PBEsol predicts that the band of the O-H stretch of hydrogen-bonded OH bonded to Si (the lower in wavenumber of 2 such; one mode per cell) at the reacting site after the step Si-O-H* + HfCl4 → Si-O-HfCl3* + HCl (earlier: SiCl4 binds at O-H and loses Cl as HCl, then H2O replaces the grafted group's Cl with OH, releasing HCl (three times)) on α-cristobalite SiO2(101) with 4.9 single silanols per nm² (1.6 nm² cell) (remark: such values missed their lab check in r2SCAN+rVV10; the product may have lower forms) has a harmonic normal-mode frequency of 3026 cm^-1.

r²SCAN gives the V_C–Si_C center in 4H-SiC (#186) (4H polytype, charge -1, C1 symmetry, local vibrational mode: the 2nd highest of 2, in a phonon gap) (remark: its lab check passed, but had no case like this) a mode frequency (harmonic) of 652 cm^-1.

r²SCAN gives the V_Al–Si_Al center in AlN (charge +1, C1 symmetry, local vibrational mode: the only one, mainly a stretch of N-Si) (remark: the ground state's spin is unsure; may lie within the host's longitudinal optical band) a mode frequency (harmonic) of 912 cm^-1.

r2SCAN+rVV10 predicts that the band of the antisymmetric Si-O stretch of O bonded to two Si (one mode per cell) at the reacting site after the step O-H* + SiMe3(NMe2) → O-SiMe3* + HNMe2 on Si(111), with one OH on each top Si atom (1.2 nm² cell) (remark: an idealized termination; the product may have lower forms) has a harmonic normal-mode frequency of 1089 cm^-1 and a harmonic freq. (deuterated, H → D) of 1091 cm^-1.

rev-vdW-DF2 predicts that the band of the O-H stretch of weakly hydrogen-bonded OH bonded to two Al (one mode per cell) at the reacting site after the step O-H* + MoOCl4 → O-MoOCl3* + HCl on hydroxylated α-Al2O3(0001) slab bearing 15.3 bridging OH per square nanometer of surface (1.4 nm² cell) (remark: such values missed their lab check in r2SCAN+rVV10; the product may have lower forms) has a harmonic normal-mode frequency of 3558 cm^-1.

r2SCAN+rVV10 predicts that the band of the symmetric C-H stretch of CH3 bonded to N (the lower in wavenumber of 2 such; 2 modes per cell) at the reacting site after the step SiMe2(NMe2)2 → SiMe2(NMe2)* + NMe2* on adsorbate-free (-111) face of monoclinic-phase HfO2 (1.3 nm² cell) (remark: such values missed their lab check in r2SCAN+rVV10; the product may have lower forms) has a harmonic freq. (intensity-weighted avg.) of 2903 cm^-1, a ν_anh (Morse estimate) of 2767 cm^-1 and a harmonic freq. (deuterated, H → D) of 2088 cm^-1.

PBEsol gives the band of the skeletal bend at CH bonded to two C and Ru (mixed with the Ru-C stretch of CH bonded to two C and Ru; the lower in wavenumber of 2 such; 2 modes per cell) at the reacting site before the step C5H5* + H* → CpH (earlier: CpH dissociates at a bond to H) on clean Ru(0001) surface (1.0 nm² cell) (remark: such values missed their lab check in r2SCAN+rVV10) a harmonic freq. (intensity-weighted avg.) of 603 cm^-1.

r2SCAN+rVV10 predicts that the band of the rock of NH2 bonded to Si (mixed with the motion of the slab's own bonds; 7 modes per cell) at the reacting site before the step N-H* + MoF6 → N-MoF5* + HF on β-Si3N4(0001) surface terminated with 6.0 NH2 and 6.0 NH per nm² (1.5 nm² cell) (remark: such values missed their lab check in r2SCAN+rVV10; other bonds also changed, which the equation doesn't show) has a harmonic freq. (intensity-weighted avg.) of 876 cm^-1 and a harmonic freq. (deuterated, H → D) of 701 cm^-1.

r²SCAN predicts that the Sn_Ga–Li_Ga center in GaN (charge -1, Cs symmetry, local vibrational mode: the 2nd highest of 9, mostly of atoms other than the defect's Li) (remark: may lie within the host's longitudinal optical band) has a mode frequency (harmonic) of 759 cm^-1 and a harmonic LVM frequency for ¹⁵N instead of ¹⁴N at one nitrogen located 2.04 Å from the defect lithium of 751 cm^-1.

rev-vdW-DF2 predicts that the band of the C-N stretch of NH bonded to C and Si (mixed with the rock of CH3 bonded to C; Si-N stretch of NH bonded to C and Si; one mode per cell) at the reacting site before the step O-H* + O-SiH2(NHtBu)* → (O)2SiH2* + tBuNH2 (earlier: SiH2(NHtBu)2 binds at O-H and loses NHtBu as tBuNH2) on OH-terminated amorphous InGaZnO4 (6.9 OH nm⁻²) (1.2 nm² cell) (remark: such values missed their lab check in r2SCAN+rVV10; one small patch, and a learned potential made the glass) has a harmonic normal-mode frequency of 977 cm^-1.

PBEsol gives the band of the Ir-C stretch of CH3 bonded to Ir (one mode per cell) at the reacting site after the step SiMe3* → SiMe2* + Me* (earlier: SiMe3(NMe2) dissociates at its bond to NMe2) on bare Ir(111) (1.0 nm² cell) (remark: such values missed their lab check in r2SCAN+rVV10; the product may have lower forms) a harmonic normal-mode frequency of 510 cm^-1.

PBEsol at r2SCAN's lattice gives Si on La's site next to Zr on La's site in hexagonal La2O3 (P-3m1) (charge +2, C1 but nearly Cs symmetry, local vibrational mode: the 2nd highest of 4 found about its light atoms) (remark: its lab check passed, but had no case like this) a mode frequency (harmonic) of 804 cm^-1.